Crystal & Symmetry & Case & Theory & Remark & IP [eV] & experiment \\
\hline
In2HfO5 & - & (001) film, about 11 Å thick (on the ordered crystal's own axes), with Sc for the outermost In & vdW-DF & - & 5.39 & - \\
CaO4Cl2 & Ccce & freestanding sheet, 2 ML & rMS-RPBEl & - & 4.64 & - \\
Zn4BeS3Te2(11-20) surface & R3m & thickness t = 7.9 Å & DFT (LDA) & - & 5.60 & - \\
MoTe2 (molybdenum ditelluride) & P-6m2 & freestanding sheet, 1-layer & EV93 & - & 4.46 & MoTe2 (P63/mmc): ionisation energy = 4.9 eV ((0001) face, photoemission) \\
ordered CdSe0.5Te0.5(110) surface & Pmc2_1 & thickness t = 11.5 Å & DFT-r2SCAN & - & 5.73 & - \\
CuGeAsS(11-20) surface & R3m & thickness t = 9.6 Å & DFT-r2SCAN & - & 5.01 & - \\
TeAsCl & - & neutral vacancy on the Cl sublattice in a sheet, 36 atoms/cell & HISS & doubtful & 5.94 & - \\
SnInTe & R-3m & freestanding sheet, 2 ML & r²SCAN+rVV10 & - & 4.91 & - \\